First-principles data

r²SCAN+D4 predicts that Sb14Te3 (P-3m1) has a magnetic moment per atom of 0.00 μB per atom. HSE06 predicts that NaAg<sub>3</sub>Ge<sub>2</sub>O<sub>6</sub> (P6<sub>3</sub>22, #182) has a computed direct band gap of 1.93 eV and a computed band gap including spin-orbit coupling of 1.80 eV. r²SCAN+rVV10 predicts that Tl<sub>3</sub>CaCdTa<sub>3</sub>O<sub>14</sub> (R-3m, #166) has a V/N of 13.1 Å³ per atom. HSE06 predicts that Bi<sub>3</sub>Sb<sub>2</sub>Br<sub>5</sub>F<sub>10</sub> (C2/m, #12) has a computed energy gap of 4.36 eV. r²SCAN+rVV10 predicts that Al<sub>2</sub>VTe<sub>4</sub> (R-3m, #166) has a maximum local moment m<sub>max</sub> of 2.56 μB, a net magnetization of 0.00 T and an energy of the lowest non-ferromagnetic order relative to the ferromagnetic state of -5 meV per magnetic atom. r²SCAN+U+rVV10 gives CuGeO<sub>3</sub> (C2/m, #12) a density of 5.40 g/cm³ and an energy above the convex hull of competing phases of 51 meV atom⁻¹. In experiments on CuGeO3 (Pmma), the density is 5.11 g/cm³. HSE06 gives BaSrSiO<sub>4</sub> (Pnma, #62) a computed energy gap of 5.05 eV. r²SCAN predicts that Na<sub>3</sub>Mg<sub>2</sub>SbO<sub>6</sub> (131) (C2/m, #12) has a specific surface energy of 0.95 J/m2. r²SCAN+rVV10 gives SrLa<sub>2</sub>Sb<sub>2</sub>Se<sub>3</sub> (P4/nmm, #129) a magnetic moment per atom of 0.00 μB per atom. r²SCAN predicts that Ca<sub>13</sub>Pb<sub>2</sub>Ti<sub>15</sub>Tc<sub>2</sub>O<sub>48</sub> (P1, #1) has a V/N of 11.3 Å³ per atom. r²SCAN predicts that ScZrCo2Si2 (P-62m) has a computed energy gap of 0.00 eV. r²SCAN+rVV10 predicts that Mg3In6SnTe6I8 (P3m1) has a ΔE<sub>f</sub> of -0.74 eV/atom. r²SCAN gives YI (P-6m2, #187) a V/N of 29.4 Å³ per atom. r²SCAN+rVV10 gives LiHg<sub>2</sub>Cd<sub>8</sub>RuS<sub>12</sub> (P1, #1) a V/N of 24.1 Å³ per atom. PBEsol predicts that Ca20PbHgSn6As6Se18 (P-31m) has a B<sub>0</sub> of 36 GPa. r²SCAN gives W<sub>2</sub>Al<sub>3</sub>Si (110) (C222<sub>1</sub>, #20) a specific surface energy of 2.14 J/m2. r²SCAN+rVV10 predicts that interstitial hydrogen (H<sub>i</sub>) in Y<sub>8</sub>Bi<sub>7</sub>Te<sub>9</sub> (Cmm2, #35) (remark: sensitive to the k-mesh) has an E<sub>bind</sub> (single H interstitial) of -0.84 eV. HSE06 predicts that YScO<sub>3</sub> (Ibca, #73) has a computed energy gap of 5.62 eV. As measured, YScO3 (phase not stated) has a band gap of 5.8 eV (film, co-sputtered on Ge). RPBE gives the (10-11) surface of MnNi2InN (P-3m1) an E<sub>ads</sub>(O) from RPBE of 0.36 eV, a RPBE E<sub>ad</sub>(CO) of -1.41 eV and a ΔE_O* − ΔE_CO* from RPBE of 1.77 eV. r²SCAN predicts that TaNbAuC (0001) (R-3m, #166) has a r²SCAN adsorption energy E<sub>ads</sub> of molecularly adsorbed H<sub>2</sub>O of -0.28 eV. HSE06+D3 predicts that Cd<sub>5</sub>Zn(OH)S<sub>5</sub>Cl (P2<sub>1</sub>/m, #11) has a ΔE<sub>f</sub> of -0.87 eV/atom. r²SCAN+rVV10 gives bcc Fr (110) a work function φ of 2.12 eV. r²SCAN gives Zr<sub>3</sub>Re<sub>5</sub>Os (11-23) (R-3, #148) a specific surface energy of 2.99 J/m2. r²SCAN+rVV10 gives Zn<sub>3</sub>BeS<sub>4</sub> (102) (I-42m, #121) a specific surface energy of 0.72 J/m2.